Simulation summary

According to LDA, AlInCu2Te2Se2 (P1) has an effective mass of electrons of 0.05 m_0.

At the r²SCAN level, Mo3CrTi2 (R-3m) shows a DOS near EF (about ±0.4 eV) of 0.629 states/eV per atom, a highest Γ-point phonon frequency of the simulation cell of 372.3 cm-1 and an enthalpy of mixing ΔH_mix from the Fd-3m end members TiCr2 and TiMo2 of 17.42 meV per atom.